Calculated properties

r2SCAN ΔSCF on r2SCAN+rVV10 geometries run on bare Ir(111), surface Ir atom (bonded to 9 Ir, and to Cl and Mo of the adsorbate; 0.1 Å above the adsorbate-free surface's top heavy atom) beside reacted MoOCl4 (split into Cl3MoO (on Ir) and Cl (on Ir)), coverage 0.98 per nm² (remark: its lab check passed, but had no case like this; other products may be lower) finished: binding energy E_b of the iridium 4f7/2 level with respect to the Fermi energy after calibration to one experimental line = 60.55 eV, Ir 4f7/2 BE shift from the substrate signal = -0.26 eV, initial-state Ir 4f7/2 chemical shift referenced to the substrate signal = -0.27 eV, core-hole screening contribution to the Ir 4f7/2 BE shift relative to the substrate signal = 0.01 eV